Simulation summary

## tetragonal YRuPd2B [P4/mmm, No. 123]
DFT-r2SCAN results
Y 4d orbital occupancy per atom: 1.8
Y 4d-band center vs. EF (occupied states): -2.94 eV
Ru 4d orbital occupancy per atom: 7.5
Ru 4d-band center vs. EF (occupied states): -2.13 eV
Pd 4d orbital occupancy per atom: 9.2
Pd 4d-band center vs. EF (occupied states): -3.80 eV